[r²SCAN+rVV10 with HSE06 band edges] P-3m1 BaMg2P2(0001) on Fd-3m Si(111), fit 2: valence offset (film less substrate) = -1.16 eV, conduction offset (film less substrate) = -0.521 eV